DFT results

According to MS0, NiAuF6 (P-3, no. 147) has an electronic density of states near the Fermi level (within about 0.4 eV) of 0.237 states/eV per atom, a spin polarization ratio near the Fermi energy of -15.69 % and a maximum atom-resolved spin moment of 1.567 μB.
According to MS1, RuLaC2 (P41, no. 76) has an electronic density of states near the Fermi level (within about 0.4 eV) of 0.510 states/eV per atom.